First-principles data

According to PBEsol, a (010)-oriented BeCd2SeTe2 surface (Imm2) (film thickness 6.4 Å) has an electron affinity (EA) of 4.12 eV. At the r²SCAN level, a (110)-oriented SnPtO4 surface (I4_1md) (film thickness 9.3 Å) shows an electron affinity (EA) of 6.38 eV. At the r²SCAN level, a (010)-oriented Bi3AsTe3 surface (P2_1/m) (film thickness 4.3 Å) shows an electron affinity (EA) of 4.33 eV. At the r²SCAN level, the (111) surface of ceria (CeO2) (Fm-3m) (9.3 Å film) shows an electron affinity (EA) of 4.40 eV. Experiment gives CeO2 (Fm-3m) an electron affinity of 4 eV (from conduction band minimum versus vacuum). According to r²SCAN+rVV10, a sheet of TeAsCl (P63mc) (1 layer) (remark: doubtful) has an electron affinity (EA) of 5.32 eV. At the HSE12 level, a thin film exposing the (100) face of potassium manganese fluoride (~9 Å thick, outermost F replaced by Cl) shows an electron affinity (EA) of 2.71 eV. At the HSE06 level, a (001)-oriented Ca2CdO3 surface (Immm) (film thickness 15.0 Å) shows an electron affinity (EA) of 1.48 eV. At the HSE03 level, a (100)-oriented Cs2IrFCl5 surface (I4mm) (film thickness 10.7 Å) (remark: doubtful: this k-mesh is coarse for a metal) shows an electron affinity (EA) of 6.01 eV. According to rVV10, a 2D sheet of ScInS3 (Cmc2_1) (layer count 1) has an electron affinity (EA) of 4.76 eV. According to MS1, a (001)-oriented low-temperature orthorhombic sodium cyanide surface (Pmmn) (film thickness 9.7 Å) has an electron affinity (EA) of 2.31 eV. According to r²SCAN, the (100) surface of CsLiMgS2 (I-4m2) (8.3 Å film) has an electron affinity (EA) of 1.67 eV. According to HSE06, a (010)-oriented GaAlPSb surface (Cm) (film thickness 8.2 Å) has an electron affinity (EA) of 3.61 eV. At the r²SCAN+D3(BJ)-ATM level, a 2D sheet of ThOI2 (R3m) (4-layer) shows an electron affinity (EA) of 4.13 eV. At the r²SCAN+D3(BJ) level, a 2D sheet of Bi2SSeI2 (Pm) (layer count 1) (remark: doubtful) shows an electron affinity (EA) of 4.33 eV. At the SCAN level, a (101)-oriented zinc silicate surface (I-42m) (film thickness 4.0 Å) shows an electron affinity (EA) of 3.94 eV. At the HISS level, a (100)-oriented Mg2ZnN2 surface (C2/m) (film thickness 4.6 Å) shows an electron affinity (EA) of 3.75 eV. According to HISS+SOC, the (101) surface of HgGa2Po4 (I-42m) (11.0 Å film) has an electron affinity (EA) of 3.92 eV. According to HSEsol, a (010)-oriented double perovskite La2MnNiO6 surface (P2_1/c) (film thickness 10.8 Å) has an electron affinity (EA) of 4.10 eV. At the HSE06 level, a (11-20)-oriented CsScMnBr6 surface (P312) (film thickness 10.2 Å) shows an electron affinity (EA) of 3.04 eV. At the r²SCAN+SOC level, a (010)-oriented CdSiN2 surface (Pna2_1) (film thickness 13.3 Å) shows an electron affinity (EA) of 3.87 eV. According to r²SCAN, a (10-10)-oriented β-calcium nitride surface (film thickness 7.1 Å) has an electron affinity (EA) of 1.90 eV. At the r²SCAN level, a (010)-oriented CdZn3S2Se2 surface (Cm) (film thickness 9.9 Å) shows an electron affinity (EA) of 3.76 eV. According to r²SCAN+SOC, a (11-20)-oriented Ga3Al2P4Sb surface (R3m) (film thickness 7.9 Å) has an electron affinity (EA) of 4.12 eV. At the HSE06 level, a neutral vacancy on the tellurium sublattice (V_Te) (next to 3 Zn) in a sheet of SnZnTe2 (cell size N_atoms = 36) (remark: doubtful) shows an electron affinity (EA) of 4.31 eV.